Relaxed structures from a DFT study of the reaction Si-C + CH3OH → Si-OCH3 + H-C of one molecule with one Si-C bond in amorphous silicon oxycarbide with 9% C and no H (modelled as Si42C10O64)

They can include metastable forms, forms that only their symmetry keeps from distorting, and reference structures, such as a clean host or a free molecule. Many lattices were held, and may come from another functional. Learned potentials proposed many of the starting structures, and made any amorphous part.

A cell of the film with the gas or its products, at a minimum along the reaction's path (11 C, 4 H, 65 O and 42 Si atoms), relaxed in r2SCAN+rVV10:
122
Lattice="12.1767 0.158 0.2167 0.1586 11.6059 -0.4266 0.2166 -0.4225 12.1184" pbc="T T T"
Si 2.357 4.057 -0.017
O 7.16 9.531 0.017
Si 4.461 6.027 0.128
C 3.699 2.801 0.41
C 4.876 7.858 0.359
Si 3.089 8.604 0.492
Si 11.909 4.841 0.695
Si 5.433 3.297 0.781
O 3.459 0.148 0.87
O 6.426 1.984 0.904
O 10.72 5.902 0.874
C 11.372 3.058 0.987
C 1.672 7.456 0.965
Si 9.42 2.881 1.083
O 0.518 10.105 1.126
C 8.307 4.503 1.258
C 1.269 4.542 1.541
Si 7.702 9.9 1.47
O 7.559 11.463 1.533
Si 3.133 1.543 1.638
O 3.788 5.765 1.677
O 3.137 9.641 1.74
Si 0.554 8.653 1.839
Si 9.517 5.664 1.883
O 9.249 9.675 1.864
O 1.568 1.748 2.042
Si 2.209 6.06 2.126
Si 5.734 7.764 2.12
O 11.277 8.141 2.081
Si 7.273 1.408 2.2
Si 0.503 2.97 2.245
O 8.762 2.053 2.346
O 5.674 3.882 2.301
O 6.404 6.322 2.31
O 8.922 7.091 2.285
O 6.886 8.873 2.406
Si 6.951 4.817 2.605
Si 9.804 8.393 2.642
O 5.231 10.855 2.839
Si 4.058 9.751 3.045
O 3.917 1.568 3.057
O 10.191 4.929 3.181
O 4.632 8.233 3.251
O 0.935 8.86 3.404
O 6.475 1.511 3.624
O 2.037 6.545 3.714
Si 5.068 0.767 3.871
O 12.2 3.1 4.02
O 7.703 4.574 4.033
O 3.159 10.312 4.234
O 9.79 8.466 4.253
H 4.349 6.133 4.405
Si 9.261 4.637 4.494
Si 1.124 7.697 4.514
O 5.089 5.558 4.642
O 9.812 3.255 5.14
O 11.893 7.143 5.113
Si 10.298 7.384 5.347
Si 11.403 2.995 5.438
O 9.509 5.957 5.398
Si 3.467 11.411 5.389
O 4.69 0.584 5.451
O 2.138 0.913 5.804
O 1.704 8.441 5.85
C 5.056 5.316 6.047
O 11.746 1.601 6.21
H 4.167 4.738 6.335
H 5.944 4.729 6.291
O 11.782 4.16 6.51
H 5.09 6.249 6.622
O 3.336 10.473 6.719
Si 0.867 0.891 6.816
O 9.96 8.046 6.762
O 0.799 10.913 6.793
Si 1.895 9.686 6.908
Si 11.133 4.555 7.955
O 1.325 1.847 8.05
O 9.581 4.04 8.106
O 11.286 6.16 8.062
Si 10.327 7.448 8.206
O 1.842 9.066 8.391
O 2.35 4.362 8.654
O 11.026 8.715 8.919
O 7.036 3.371 8.977
O 4.949 4.944 9.033
O 9.02 6.913 9.007
Si 1.318 3.133 9.076
O 11.98 3.866 9.142
O 3.349 6.987 9.071
Si 8.65 3.287 9.207
O 9.123 1.733 9.31
Si 3.42 5.363 9.402
Si 2.302 8.144 9.621
O 4.643 2.482 9.813
Si 5.696 3.741 9.84
O 9.869 10.959 9.935
O 6.868 7.869 10.066
O 1.134 7.185 10.249
Si 10.556 9.516 10.24
O 3.593 0.165 10.432
Si 8.405 7.422 10.411
Si 9.876 0.955 10.516
O 11.459 1.327 10.513
O 8.846 3.995 10.65
Si 3.544 1.749 10.778
C 1.798 2.483 10.766
O 5.29 9.84 10.84
O 9.481 8.529 10.942
C 2.65 9.228 11.128
O 11.871 9.729 11.119
Si 3.886 10.589 11.108
O 0.496 4.959 11.222
C 3.167 5.221 11.226
Si 6.102 8.538 11.337
Si 0.353 1.488 11.487
Si 1.562 6.178 11.456
C 6.046 4.28 11.647
O 8.223 6.297 11.565
Si 1.01 10.045 11.69
Si 7.894 4.708 11.777
O 9.273 1.502 11.921
O 0.95 0.043 11.955

A cell of the film with the gas or its products, at a minimum along the reaction's path (11 C, 4 H, 65 O and 42 Si atoms), relaxed in r2SCAN+rVV10:
122
Lattice="12.1767 0.158 0.2167 0.1586 11.6059 -0.4266 0.2166 -0.4225 12.1184" pbc="T T T"
Si 2.408 4.09 -0.063
O 7.212 9.54 0.01
Si 4.49 6.04 0.064
C 3.742 2.828 0.401
C 4.927 7.863 0.353
Si 3.133 8.615 0.479
Si 11.961 4.867 0.661
Si 5.473 3.319 0.776
O 10.767 5.923 0.842
O 3.51 0.178 0.883
O 6.468 2.005 0.903
C 1.718 7.463 0.926
C 11.413 3.084 0.975
Si 9.471 2.895 1.068
O 0.545 10.108 1.133
C 8.36 4.526 1.233
C 1.315 4.563 1.506
Si 7.744 9.91 1.466
O 7.604 11.476 1.525
Si 3.177 1.579 1.635
O 3.83 5.766 1.625
O 3.181 9.653 1.727
Si 0.6 8.647 1.822
Si 9.573 5.688 1.857
O 9.29 9.688 1.87
O 1.614 1.779 2.049
Si 2.256 6.073 2.089
Si 5.763 7.77 2.129
O 11.32 8.139 2.078
Si 7.32 1.421 2.19
Si 0.55 3.005 2.228
O 8.806 2.076 2.334
O 5.731 3.907 2.303
O 8.96 7.106 2.262
O 6.418 6.333 2.437
O 6.922 8.88 2.395
Si 7.031 4.829 2.564
Si 9.849 8.402 2.636
O 5.269 10.877 2.825
Si 4.093 9.774 3.034
O 3.969 1.61 3.054
O 10.232 4.95 3.161
O 4.668 8.26 3.257
O 0.993 8.852 3.385
O 6.526 1.526 3.617
O 2.075 6.536 3.681
Si 5.114 0.788 3.857
O 12.251 3.143 4.008
O 7.743 4.59 4.019
O 9.837 8.465 4.247
O 3.188 10.357 4.21
Si 9.309 4.651 4.477
Si 1.186 7.691 4.495
O 9.861 3.268 5.118
O 11.951 7.149 5.108
H 3.894 5.202 5.155
Si 10.358 7.389 5.341
O 4.736 0.61 5.439
Si 11.453 3.011 5.423
O 9.562 5.964 5.387
Si 3.511 11.438 5.375
O 2.193 0.951 5.812
O 1.773 8.443 5.829
O 11.794 1.607 6.178
C 3.945 4.79 6.165
H 3.215 3.989 6.28
H 4.95 4.42 6.39
O 11.828 4.162 6.511
O 3.391 10.484 6.695
Si 0.903 0.896 6.803
O 10.02 8.049 6.756
O 0.847 10.911 6.752
Si 1.95 9.692 6.886
H 4.163 6.582 7.018
O 3.568 5.822 7.111
Si 11.168 4.551 7.955
O 1.336 1.833 8.057
O 9.611 4.043 8.083
O 11.327 6.155 8.069
Si 10.379 7.452 8.204
O 1.909 9.088 8.375
O 2.358 4.325 8.663
O 11.077 8.721 8.916
O 7.082 3.339 8.98
O 5.048 4.946 9.013
O 9.059 6.932 8.994
Si 1.334 3.119 9.088
O 11.991 3.845 9.148
Si 8.696 3.282 9.194
Si 3.489 5.417 9.2
O 3.503 7.106 9.184
O 9.188 1.735 9.299
Si 2.369 8.202 9.635
O 4.681 2.488 9.804
Si 5.743 3.737 9.838
O 9.911 10.961 9.931
O 6.913 7.896 10.056
O 1.2 7.207 10.203
Si 10.607 9.523 10.236
O 3.638 0.177 10.437
Si 8.448 7.441 10.4
Si 9.926 0.956 10.512
O 11.51 1.316 10.52
O 8.898 4.006 10.63
Si 3.584 1.762 10.774
C 1.833 2.479 10.768
O 9.534 8.534 10.939
O 5.331 9.859 10.856
C 3.227 5.233 11.129
C 2.686 9.268 11.141
O 11.921 9.746 11.113
Si 3.93 10.613 11.124
O 0.544 4.979 11.185
Si 6.146 8.553 11.335
Si 1.638 6.182 11.393
Si 0.396 1.497 11.496
O 8.26 6.309 11.548
C 6.096 4.288 11.637
Si 7.939 4.719 11.749
Si 1.049 10.063 11.703
O 9.315 1.514 11.91
O 0.985 0.06 11.989

A cell of the film with the gas or its products, at a minimum along the reaction's path (11 C, 4 H, 65 O and 42 Si atoms), relaxed in r2SCAN+rVV10:
122
Lattice="12.1767 0.158 0.2167 0.1586 11.6059 -0.4266 0.2166 -0.4225 12.1184" pbc="T T T"
Si 2.245 3.899 -0.045
Si 4.326 5.844 0.027
C 4.632 7.651 0.062
C 3.602 2.666 0.422
Si 2.959 8.415 0.387
O 6.922 9.018 0.497
O 3.393 11.604 0.52
Si 11.807 4.718 0.667
Si 5.333 3.195 0.797
O 6.329 1.886 0.919
O 10.636 5.792 0.872
C 1.557 7.296 0.898
C 11.268 2.943 0.981
Si 9.324 2.772 1.077
H 5.031 7.667 1.09
O 0.539 9.979 1.131
C 8.202 4.426 1.264
O 7.451 11.296 1.418
C 1.174 4.416 1.498
O 3.709 5.631 1.594
Si 3.015 1.431 1.668
O 3.197 9.306 1.715
Si 7.6 9.746 1.747
Si 0.494 8.508 1.805
Si 9.428 5.58 1.877
O 9.206 9.62 1.937
O 11.2 8.045 2.022
O 1.461 1.648 2.089
Si 2.143 5.923 2.064
Si 7.202 1.243 2.156
Si 0.403 2.877 2.242
O 8.85 7.027 2.243
O 8.68 1.908 2.319
O 5.592 3.851 2.294
Si 6.9 4.727 2.654
O 6.378 6.282 2.726
Si 9.762 8.301 2.653
O 5.181 10.729 2.734
Si 4.052 9.592 3.023
O 3.857 1.465 3.057
O 7.09 8.93 3.065
O 10.079 4.839 3.184
O 0.865 8.687 3.374
O 4.703 8.201 3.533
O 6.427 1.345 3.591
O 1.981 6.389 3.648
Si 6.243 7.647 3.608
Si 5.009 0.622 3.824
O 12.126 3.045 4.024
O 7.631 4.358 4.07
O 3.061 10.265 4.091
O 9.792 8.291 4.264
Si 9.187 4.491 4.513
Si 1.082 7.518 4.472
O 9.755 3.107 5.134
O 11.869 6.947 5.111
O 6.674 7.266 5.106
Si 3.4 11.276 5.312
O 4.652 0.408 5.403
Si 11.345 2.881 5.442
O 9.467 5.795 5.435
Si 10.281 7.207 5.361
O 2.103 0.806 5.796
O 1.667 8.277 5.797
H 7.308 8.978 6.116
O 11.705 1.472 6.176
C 6.598 8.152 6.233
H 5.581 8.546 6.346
O 11.694 4.036 6.534
O 3.293 10.296 6.615
O 0.756 10.757 6.719
Si 0.815 0.745 6.783
O 9.967 7.902 6.77
Si 1.848 9.527 6.84
H 6.857 7.574 7.122
O 1.24 1.667 8.049
Si 11.039 4.411 7.981
O 9.481 3.91 8.115
O 11.19 6.013 8.142
Si 10.26 7.327 8.24
O 1.791 8.926 8.333
O 2.242 4.191 8.6
O 6.94 3.218 8.965
O 4.846 4.781 8.996
O 3.251 6.823 9.034
O 8.912 6.86 9.018
O 10.927 8.591 8.985
Si 1.226 2.962 9.059
O 11.881 3.68 9.142
Si 8.55 3.144 9.207
O 9.028 1.59 9.301
Si 3.309 5.193 9.351
Si 2.224 8.005 9.575
O 4.544 2.327 9.807
Si 5.595 3.585 9.815
O 9.767 10.832 9.973
O 6.868 7.992 10.139
O 1.045 7.057 10.204
Si 10.462 9.399 10.305
Si 8.33 7.351 10.442
O 3.558 0.011 10.484
Si 9.772 0.83 10.522
O 11.356 1.188 10.518
O 8.74 3.847 10.655
Si 3.461 1.597 10.79
C 1.704 2.317 10.752
O 9.379 8.442 11.045
C 2.575 9.107 11.081
O 5.309 9.835 11.125
O 0.358 4.816 11.17
C 3.029 5.025 11.162
O 11.785 9.603 11.17
Si 3.822 10.462 11.19
Si 1.444 6.018 11.395
Si 0.252 1.357 11.485
O 8.082 6.16 11.501
Si 6.027 8.427 11.455
C 5.94 4.13 11.621
Si 0.953 9.928 11.685
Si 7.778 4.581 11.76
O 9.16 1.407 11.91
O 0.849 -0.074 11.973

A cell of the film after the reaction (11 C, 4 H, 65 O and 42 Si atoms), relaxed in r2SCAN+rVV10:
122
Lattice="12.1767 0.158 0.2167 0.1586 11.6059 -0.4266 0.2166 -0.4225 12.1184" pbc="T T T"
Si 2.28 3.895 -0.076
Si 4.382 5.86 -0.021
Si 3.018 8.393 0.261
C 3.641 2.669 0.41
O 3.359 11.599 0.529
Si 11.853 4.739 0.658
O 6.811 8.919 0.715
Si 5.374 3.204 0.785
C 1.606 7.313 0.849
O 6.371 1.898 0.912
O 10.696 5.821 0.891
C 11.312 2.97 0.976
Si 9.364 2.794 1.075
O 0.679 10.005 1.124
C 8.244 4.45 1.256
O 7.475 11.283 1.386
C 1.237 4.435 1.471
O 3.799 5.741 1.555
O 3.477 9.173 1.592
Si 3.046 1.439 1.662
Si 0.55 8.524 1.759
Si 9.472 5.603 1.875
O 11.23 8.133 1.947
Si 7.584 9.753 1.854
Si 2.213 5.954 2.016
O 9.2 9.648 1.976
Si 7.25 1.235 2.134
O 1.505 1.68 2.111
Si 0.451 2.911 2.239
O 8.904 7.052 2.242
O 8.724 1.908 2.303
O 5.627 3.879 2.275
Si 6.937 4.75 2.649
Si 9.811 8.331 2.644
O 6.434 6.307 2.748
O 5.272 10.72 2.707
O 3.922 1.46 3.027
Si 4.153 9.564 2.973
O 10.11 4.85 3.181
O 7.168 8.954 3.221
O 0.913 8.664 3.332
O 6.486 1.338 3.577
O 2.047 6.386 3.605
O 4.766 8.22 3.623
Si 6.297 7.644 3.674
Si 5.067 0.614 3.797
O 3.09 10.286 3.947
O 12.165 3.093 4.018
O 7.664 4.358 4.062
O 9.89 8.296 4.254
Si 1.13 7.495 4.428
Si 9.217 4.504 4.508
O 9.79 3.122 5.129
O 11.928 6.904 5.073
O 6.705 7.201 5.164
Si 3.409 11.257 5.214
O 4.674 0.388 5.363
Si 11.381 2.909 5.433
O 9.502 5.808 5.43
Si 10.35 7.2 5.35
O 2.115 0.788 5.725
O 1.694 8.26 5.753
O 11.735 1.491 6.151
H 7.41 8.842 6.241
C 6.64 8.066 6.307
H 5.65 8.532 6.386
O 11.727 4.059 6.531
O 3.309 10.268 6.51
Si 0.846 0.738 6.737
O 0.777 10.75 6.664
O 10.067 7.9 6.767
Si 1.867 9.518 6.78
H 6.819 7.453 7.193
O 1.284 1.645 8.012
Si 11.073 4.414 7.984
O 9.516 3.912 8.108
O 11.22 6.013 8.183
Si 10.31 7.345 8.254
O 1.808 8.932 8.278
O 2.274 4.16 8.559
Si 1.263 2.933 9.03
O 6.976 3.228 8.95
O 4.875 4.793 8.98
O 3.222 6.797 8.956
O 8.945 6.919 9.03
O 10.968 8.61 9.007
O 11.918 3.654 9.126
Si 8.585 3.149 9.201
O 9.058 1.593 9.303
Si 3.321 5.171 9.314
Si 2.234 8.014 9.522
O 4.58 2.34 9.79
Si 5.631 3.596 9.799
O 9.801 10.834 10.004
O 1.07 7.071 10.184
O 7.002 8.165 10.235
Si 10.518 9.412 10.339
O 3.637 0.016 10.485
Si 9.804 0.836 10.526
O 11.388 1.192 10.516
Si 8.403 7.397 10.476
O 8.779 3.866 10.642
H 4.585 7.127 10.571
C 1.744 2.307 10.727
Si 3.509 1.601 10.778
C 2.612 9.139 11.019
O 0.38 4.823 11.145
C 3.058 5.006 11.134
O 9.48 8.434 11.119
O 11.845 9.632 11.189
O 5.379 9.901 11.248
Si 3.873 10.477 11.203
Si 1.478 6.015 11.361
Si 0.285 1.376 11.477
O 8.101 6.179 11.488
Si 6.079 8.471 11.537
C 5.983 4.133 11.604
Si 7.817 4.596 11.749
C 4.776 7.205 11.654
Si 1.026 9.963 11.671
O 9.197 1.434 11.905
O 0.887 -0.04 11.985

A cell of the film with the gas or its products, at a minimum along the reaction's path (11 C, 4 H, 65 O and 42 Si atoms), relaxed in r2SCAN+rVV10:
122
Lattice="11.5211 0.0333 0.2848 0.0338 11.5168 0.5109 0.2905 0.5199 11.7174" pbc="T T T"
O 0.152 8.879 0.421
Si 10.956 0.775 0.557
Si 7.815 7.462 0.59
O 4.776 2.691 0.812
C 4.186 5.551 0.816
O 9.617 1.382 1.28
H 5.388 11.073 1.254
O 1.514 4.499 1.363
O 11.254 6.476 1.379
Si 0.303 3.378 1.457
O 6.861 4.561 1.458
O 6.504 7.149 1.502
O 8.685 8.469 1.538
H 4.831 9.393 1.451
C 4.515 10.435 1.458
O 2.619 1.323 1.563
Si 9.87 5.645 1.568
Si 5.773 5.758 1.813
O 10.36 4.144 1.915
Si 0.44 9.345 1.938
Si 3.89 2.218 2.08
Si 2.838 5.169 2.088
C 0.164 11.173 2.13
O 7.301 1.448 2.323
Si 1.382 0.708 2.485
O 1.88 8.886 2.487
H 4.126 10.659 2.453
Si 8.817 1.081 2.632
O 9.164 6.303 2.865
O 4.77 1.224 3.008
C 0.652 2.365 3.041
O 2.477 6.482 3.01
Si 9.104 7.937 3.042
C 3.471 3.727 3.119
O 5.434 5.673 3.395
Si 6.233 1.684 3.5
O 8.969 11.02 3.542
C 10.659 8.732 3.567
Si 2.358 7.957 3.726
O 6.226 3.247 3.817
Si 10.482 10.533 3.793
O 9.453 1.783 3.951
Si 1.989 3.246 4.06
Si 5.002 4.25 4.066
O 2.084 11.25 4.136
O 7.989 8.121 4.19
O 3.79 8.583 4.212
Si 10.795 2.406 4.589
O 1.295 4.604 4.644
O 6.704 0.899 4.792
O 10.329 3.896 5.064
O 11.204 10.877 5.221
O 2.457 2.241 5.262
Si 11.086 8.049 5.295
C 1.317 8.469 5.289
Si 1.254 10.385 5.267
O 10.902 6.432 5.367
O 3.503 6.503 5.631
O 5.793 7.772 5.59
Si 7.274 8.351 5.601
O 4.945 4.34 5.673
Si 11.394 4.938 5.672
Si 4.225 7.986 5.657
O 7.24 9.937 5.859
O 11.468 1.756 5.958
Si 1.458 1.399 6.227
Si 6.461 11.251 6.345
O 4.864 10.945 6.374
Si 4.066 5.307 6.587
O 10.236 8.638 6.585
C 1.827 11.103 6.838
O 7.965 7.618 6.863
Si 1.761 8.098 7.149
O 2.851 4.449 7.168
O 11.679 4.633 7.244
C 3.572 8.655 7.318
Si 3.606 10.59 7.343
O 4.915 6.085 7.717
Si 9.122 8.325 7.748
O 7.107 11.75 7.729
O 1.748 1.798 7.78
Si 1.47 4.976 7.831
O 1.535 6.605 7.763
O 0.763 8.993 8.133
Si 0.804 10.597 8.341
Si 4.539 7.484 8.467
O 8.595 9.684 8.471
O 3.866 11.595 8.646
Si 2.553 0.814 8.845
O 10.94 11.465 8.834
O 9.573 7.278 8.896
O 5.906 8.211 8.948
Si 7.73 10.969 8.996
O 1.462 4.241 9.258
Si 10.182 0.827 9.51
O 10.339 2.458 9.474
O 1.646 11.032 9.678
O 3.756 6.951 9.788
O 6.416 10.581 9.889
O 8.66 11.946 9.877
O 10.602 5.087 9.974
O 2.721 1.818 10.087
Si 10.155 6.628 10.258
Si 6.134 9.058 10.322
Si 2.084 3.307 10.432
Si 10.414 3.611 10.645
O 11.497 7.508 10.6
O 3.474 4.13 10.779
O 6.361 4.765 10.829
O 7.557 8.664 10.971
O 8.875 3.738 11.304
O 4.882 8.688 11.289
Si 3.869 7.396 11.351
C 0.471 2.997 11.496
O 10.823 11.951 11.479
Si 4.864 4.51 11.553
Si 7.823 4.933 11.675
O 2.327 7.698 11.729
Si 0.73 7.871 11.681
C 9.025 6.454 11.761
O 3.802 11.111 12.164
H 3.516 12.035 12.196

A cell of the film with the gas or its products, at a minimum along the reaction's path (11 C, 4 H, 65 O and 42 Si atoms), relaxed in r2SCAN+rVV10:
122
Lattice="11.5211 0.0333 0.2848 0.0338 11.5168 0.5109 0.2905 0.5199 11.7174" pbc="T T T"
O 0.128 8.907 0.443
Si 10.934 0.8 0.572
Si 7.792 7.502 0.595
H 6.371 11.021 0.702
O 4.751 2.722 0.818
C 4.168 5.586 0.833
O 6.148 10.098 0.886
O 9.586 1.401 1.282
O 1.493 4.531 1.38
O 11.223 6.505 1.407
Si 0.283 3.407 1.469
O 6.841 4.572 1.471
O 6.496 7.16 1.517
O 2.597 1.326 1.571
Si 9.839 5.668 1.586
O 8.685 8.48 1.55
Si 5.76 5.775 1.828
O 10.337 4.167 1.926
Si 0.398 9.364 1.968
H 4.453 10.613 2.016
Si 3.859 2.235 2.077
Si 2.819 5.2 2.104
C 5.365 10.013 2.08
C 0.134 11.196 2.149
H 5.098 8.967 2.198
O 7.273 1.472 2.319
Si 1.361 0.73 2.497
O 1.855 8.921 2.5
Si 8.791 1.11 2.639
O 9.138 6.317 2.893
O 4.747 1.236 2.993
C 0.63 2.392 3.05
O 2.461 6.516 3.029
H 5.95 10.323 2.957
C 3.45 3.749 3.128
Si 9.078 7.951 3.058
O 5.418 5.694 3.41
Si 6.202 1.705 3.499
C 10.629 8.757 3.59
O 8.938 11.051 3.56
Si 2.328 7.99 3.746
O 6.193 3.262 3.838
Si 10.45 10.56 3.815
O 9.425 1.822 3.952
Si 1.967 3.272 4.068
Si 4.977 4.276 4.086
O 7.964 8.142 4.207
O 3.751 8.626 4.243
O 2.054 11.274 4.154
Si 10.77 2.438 4.594
O 1.276 4.633 4.651
O 6.681 0.91 4.781
O 10.31 3.926 5.076
O 11.172 10.903 5.242
O 2.43 2.27 5.273
Si 11.057 8.073 5.317
C 1.286 8.498 5.309
Si 1.224 10.414 5.285
O 10.882 6.457 5.387
O 5.763 7.809 5.597
Si 7.249 8.376 5.618
O 4.931 4.391 5.694
Si 11.378 4.964 5.686
O 3.478 6.543 5.66
Si 4.197 8.026 5.685
O 7.22 9.962 5.872
O 11.436 1.781 5.962
Si 1.425 1.429 6.232
O 4.847 10.98 6.396
Si 6.445 11.279 6.354
Si 4.059 5.357 6.618
O 10.203 8.659 6.602
O 7.927 7.646 6.889
C 1.801 11.136 6.853
O 2.849 4.49 7.202
Si 1.737 8.129 7.169
O 11.673 4.655 7.255
C 3.544 8.698 7.342
Si 3.583 10.627 7.358
O 4.9 6.152 7.748
O 7.11 11.791 7.725
O 1.706 1.839 7.784
O 1.511 6.636 7.783
Si 9.092 8.35 7.769
Si 1.457 5.006 7.851
O 0.738 9.024 8.153
Si 0.783 10.628 8.357
Si 4.517 7.547 8.511
O 8.581 9.718 8.483
O 3.838 11.641 8.659
Si 2.52 0.866 8.845
O 10.92 11.496 8.847
O 9.552 7.304 8.913
O 5.838 8.309 9.033
Si 7.715 11.003 8.997
O 1.438 4.266 9.275
O 8.607 0.462 9.381
Si 10.164 0.858 9.523
O 10.321 2.487 9.487
O 1.628 11.072 9.693
O 3.724 7.004 9.823
O 6.398 10.648 9.886
O 10.581 5.116 9.988
O 2.709 1.853 10.089
Si 10.13 6.655 10.277
Si 2.068 3.333 10.448
Si 6.09 9.161 10.424
O 11.473 7.534 10.623
Si 10.395 3.64 10.658
O 3.45 4.17 10.792
O 6.339 4.797 10.841
O 7.528 8.65 10.954
O 8.852 3.764 11.313
Si 3.841 7.447 11.387
O 4.795 8.79 11.357
C 0.452 3.022 11.511
O 10.807 11.978 11.49
Si 4.841 4.547 11.564
Si 7.802 4.963 11.686
Si 0.699 7.894 11.707
C 9.002 6.481 11.778
O 2.294 7.725 11.768

A cell of the film after the reaction (11 C, 4 H, 65 O and 42 Si atoms), relaxed in r2SCAN+rVV10:
122
Lattice="11.5211 0.0333 0.2848 0.0338 11.5168 0.5109 0.2905 0.5199 11.7174" pbc="T T T"
O 4.796 2.691 0.729
Si 7.964 7.445 0.674
O 0.18 8.767 0.656
C 4.367 5.577 0.893
O 10.026 1.133 1.142
Si 11.1 11.441 1.088
H 2.446 10.542 1.409
Si 0.507 3.443 1.478
O 7.001 4.499 1.531
O 1.695 4.584 1.52
O 11.364 6.408 1.542
O 6.665 7.111 1.591
O 2.737 1.232 1.651
Si 9.974 5.572 1.671
O 8.837 8.386 1.683
Si 5.944 5.721 1.897
Si 4.031 2.143 2.048
O 10.501 4.076 1.978
O 7.589 1.506 2.186
Si 3.069 5.149 2.198
Si 0.441 9.095 2.24
C 0.176 10.889 2.434
Si 1.442 0.635 2.511
Si 9.079 0.996 2.468
O 1.934 8.664 2.628
O 5.047 1.137 2.807
C 0.798 2.339 2.994
O 9.227 6.165 2.975
C 3.671 3.643 3.153
O 2.767 6.41 3.193
Si 9.149 7.786 3.191
Si 6.483 1.61 3.368
O 5.628 5.587 3.475
O 9.028 10.962 3.533
O 9.646 1.72 3.803
C 10.654 8.586 3.791
O 6.394 3.12 3.894
Si 2.526 7.867 3.901
Si 2.14 3.186 4.03
Si 10.477 10.403 3.998
Si 5.192 4.155 4.131
O 2.117 11.21 4.203
O 7.988 7.96 4.282
O 3.914 8.631 4.335
Si 10.922 2.391 4.496
O 6.896 0.711 4.612
O 1.397 4.525 4.615
O 10.414 3.853 5.005
O 2.583 2.162 5.215
Si 1.3 10.344 5.335
O 11.011 6.355 5.436
C 1.422 8.441 5.393
O 11.206 10.762 5.419
Si 11.192 7.96 5.459
Si 11.496 4.853 5.648
O 5.124 4.367 5.732
O 3.622 6.552 5.709
Si 7.371 8.253 5.723
O 5.888 7.698 5.772
Si 4.345 8.033 5.781
O 11.551 1.722 5.867
O 7.348 9.842 5.926
Si 1.524 1.388 6.166
O 4.943 10.933 6.305
Si 6.552 11.194 6.265
Si 4.195 5.324 6.615
O 10.383 8.544 6.765
O 0.255 4.532 6.932
C 1.905 11.106 6.858
O 8.096 7.549 6.979
O 2.936 4.447 7.059
Si 1.883 8.153 7.233
Si 3.708 10.666 7.345
C 3.697 8.71 7.423
O 1.743 1.919 7.681
Si 1.575 5.019 7.722
O 1.605 6.635 7.7
O 7.122 11.731 7.67
O 4.93 6.076 7.846
Si 9.216 8.301 7.878
O 0.927 9.025 8.275
Si 0.914 10.643 8.373
O 8.639 9.685 8.508
O 3.974 11.804 8.539
Si 4.627 7.505 8.579
Si 2.651 1.042 8.73
O 11.004 11.407 8.901
Si 7.752 10.986 8.953
O 9.674 7.324 9.071
O 6.028 8.142 9.106
O 1.611 4.478 9.201
O 8.628 0.519 9.252
Si 10.19 0.673 9.609
O 1.81 11.217 9.599
O 10.565 2.255 9.79
O 2.933 2.136 9.867
O 3.808 7.083 9.91
O 6.474 10.572 9.892
O 10.622 5.018 9.954
Si 2.319 3.599 10.333
Si 10.291 6.562 10.35
Si 6.254 9.069 10.43
O 3.715 4.387 10.652
O 11.67 7.382 10.738
Si 10.603 3.583 10.761
O 6.563 4.783 10.883
O 7.682 8.728 11.104
O 1.349 0.6 11.377
C 0.783 3.381 11.437
O 4.984 8.79 11.43
H 0.927 2.304 11.531
O 9.071 3.697 11.463
Si 3.995 7.456 11.484
H 2.463 10.382 11.521
O 10.522 11.432 11.533
Si 5.043 4.581 11.562
H 3.419 11.875 11.737
Si 7.998 4.897 11.763
Si 0.843 7.792 11.837
C 9.167 6.424 11.852
O 2.451 7.729 11.903
C 2.557 11.305 12.081
